Al3Ga2InP6 (space group Pm, #6), +0.5% (010) biaxial strain / GLLB-SC / orientationally averaged effective hole mass (harmonic average) 0.364 m₀